Calculated properties

Calculations on tetragonal ordered Mg<sub>0.75</sub>Cd<sub>0.25</sub>Te (P-4m2) with r2SCAN+rVV10 yield a density of 4.29 g/cm³, an energy above competing phases of 2 meV/atom and a cohesive energy of 3.00 eV/atom.
Calculations on monoclinic CuSe<sub>8</sub>Ti<sub>4</sub> (C2/m) with r2SCAN+rVV10, with independent particles yield a film's extinction coefficient k at 365 nm of 1.86 and a film's refractive index n at 365 nm of 3.06.
With Boltzmann transport at a constant relaxation time (r2SCAN's bands fitted to HSE06's, with spin-orbit coupling), we obtain for orthorhombic Cs<sub>2</sub>O<sub>3</sub>Ti (Cmcm) a peak power factor with electrons at 600 K for 10 fs of 14.2 μW/(cm K²), a peak power factor with electrons at 600 K for 10 fs along the best axis of 26.2 μW/(cm K²), a peak power factor with holes at 600 K for 10 fs of 29.8 μW/(cm K²), a peak power factor with holes at 600 K for 10 fs along the best axis of 61.3 μW/(cm K²), a conductivity mass with 10²¹ electrons per cm³ at 600 K of 1.70 mₑ and a Seebeck coefficient with 10²¹ electrons per cm³ at 600 K from the bands alone of -74.8 μV/K.
Calculations on orthorhombic Ir<sub>3</sub>Y<sub>3</sub>Zn (Cmcm) with r²SCAN yield a theoretical band gap of 0.00 eV.
With r2SCAN+rVV10, we obtain for As2OS2 (P-1) a density of 3.81 g/cm³, an energy above competing phases of 66 meV/atom and a cohesive energy of 3.51 eV/atom.
Calculations on Mg2CdTeS2 (Cmc21) with a fit to the RPA's screening (on r2SCAN's bands) yield an inverse range of the screening of 1.17 Å⁻¹.
Calculations on tetragonal La<sub>2</sub>O (P4/mmm) with r²SCAN yield a net moment of 0.00 μB per atom.
With Boltzmann equation in r2SCAN, we obtain for Ca3ZnO4 (P63mc) a share of the lattice thermal conductivity that is tunnelling between modes at 300 K by the Boltzmann equation in r2SCAN of 5.00 %, a ratio of the best direction's lattice thermal conductivity to the worst's at 300 K by the Boltzmann equation in r2SCAN of 2.34, a lattice thermal conductivity in its worst direction at 300 K by the Boltzmann equation in r2SCAN of 6.93 W/(m K), a mean width of the phonons, as a share of their frequency, in r2SCAN at 300 K of 3.0 % and a mean lattice thermal conductivity at 300 K by the Boltzmann equation in r2SCAN of 10.03 W/(m K).
Calculations on hexagonal Au<sub>3</sub>O<sub>19</sub>Ta<sub>7</sub> (P6<sub>3</sub>/m) with r2SCAN+rVV10 yield a density of 10.30 g/cm³, an energy above competing phases of 63 meV/atom and a cohesive energy of 6.87 eV/atom.
With r²SCAN, we obtain for MgAl2S4 (Cccm) a net moment of 0.00 μB per atom.
Calculations on monoclinic C<sub>3</sub>InNSi<sub>3</sub> (0 1 0) (Pm) with r²SCAN (remark: may be polar) yield a surface energy of 2.33 J/m².
Calculations on cubic Au<sub>3</sub>Bi<sub>4</sub>Lu<sub>3</sub> (3 3 2) (I-43d) with r²SCAN yield a surface energy of 0.75 J/m².